Simulation summary

Calculations on the (11-20) surface of kotulskite (PdTe) [P63/mmc] (10.5 Å film) with MACE-MPA-0 (machine-learned potential) yield a γ_surf of 0.44 J m-2.
With MACE-MPA-0 (machine-learned potential), we obtain for Zn₂Sn₂GeO₈(100) surface [No. 12] (d_slab = 15.6 Å) a γ_surf of 0.26 J m-2.
Calculations on InGaNSb(112̄0) surface [No. 160] (d_slab = 9.7 Å) with PW91 yield a γ_surf of 0.29 J m-2.
With SevenNet-0 (machine-learned potential), we obtain for MgZnSe₂(112̄0) surface [No. 160] (d_slab = 4.1 Å) a γ_surf of 0.31 J m-2.
With DFT (PBEsol), we obtain for the (100) surface of NbReGe4 [C2/m] (8.3 Å film) a γ_surf of 1.46 J m-2.
Calculations on the (010) surface of PtPdSi2 [Pmc21] (18.2 Å film) with DFT (PBE) yield a γ_surf of 1.90 J m-2.
Calculations on Heusler NbNi₂Al(110) surface (d_slab = 6.3 Å) with r2SCAN meta-GGA yield a γ_surf of 2.13 J m-2.
Calculations on tungsten diphosphide(010) surface [No. 36] (d_slab = 22.3 Å) with PET-OMat-S (machine-learned potential) yield a γ_surf of 1.25 J m-2.
Calculations on LiAgCl₂(112̄0) surface [No. 160] (d_slab = 8.0 Å) with r2SCAN meta-GGA (remark: doubtful: it includes the strain energy of another functional's geometry) yield a γ_surf of 0.17 J m-2.
Calculations on the (110) surface of MgSnS2 [P4/mmm] (8.4 Å film) with DFT-LDA (remark: doubtful: it includes the strain energy of another functional's geometry) yield a γ_surf of 0.44 J m-2.
Calculations on HZO(100) surface [No. 65] (d_slab = 6.8 Å) with MACE-MPA-0 (machine-learned potential) yield a γ_surf of 0.66 J m-2.
With WC, we obtain for PdAsSe(110) surface [No. 198] (d_slab = 12.9 Å) (remark: doubtful: it includes the strain energy of another functional's geometry) a γ_surf of 0.90 J m-2.
Calculations on the (11-20) surface of ScGaN2 [R-3m] (6.2 Å film) with DFT (PBEsol) yield a γ_surf of 2.12 J m-2.
Calculations on fergusonite yttrium niobate(110) surface (d_slab = 9.5 Å) with DFT (PBEsol) yield a γ_surf of 1.14 J m-2.
With PET-MAD-S 1.6 (machine-learned potential), we obtain for ZrGa2-type TiAl₂(010) surface (d_slab = 12.2 Å) a γ_surf of 1.70 J m-2.
Calculations on CsRbTiF₆(112̄0) surface [No. 156] (d_slab = 9.1 Å) with DFT (PBE) (remark: doubtful: it includes the strain energy of another functional's geometry) yield a γ_surf of 0.27 J m-2.
Calculations on the (100) surface of Al5P2As3 [I-4m2] (7.9 Å film) with PET-MAD-S 1.6+D3(BJ) (machine-learned potential) yield a γ_surf of 1.04 J m-2.
Calculations on MgZnO₂(010) surface [No. 59] (d_slab = 8.5 Å) with PBE+D3(BJ) (remark: doubtful: it includes the strain energy of another functional's geometry) yield a γ_surf of 1.13 J m-2.
Calculations on zinc-blende gallium nitride(110) surface (d_slab = 4.9 Å) with PET-OMat-S (machine-learned potential) yield a γ_surf of 1.79 J m-2.
With r²SCAN+D3(BJ)-ATM, we obtain for YScInN₃(010) surface [No. 44] (d_slab = 4.7 Å) a γ_surf of 1.18 J m-2.
With DFT (PBE), we obtain for the (100) surface of TiIrSi2 [Pmn21] (3.9 Å film) (remark: doubtful: it includes the strain energy of another functional's geometry) a γ_surf of 1.56 J m-2.
With SCAN, we obtain for BaAlSi(112̄0) surface [No. 187] (d_slab = 4.3 Å) (remark: doubtful: it includes the strain energy of another functional's geometry) a γ_surf of 0.86 J m-2.
Calculations on Sb₂InP₃(112̄0) surface [No. 187] (d_slab = 6.9 Å) with DFT (PBEsol) yield a γ_surf of 0.28 J m-2.
Calculations on MnCu₅(001) surface [No. 10] (d_slab = 6.3 Å) with SevenNet-0 (machine-learned potential) yield a γ_surf of 1.07 J m-2.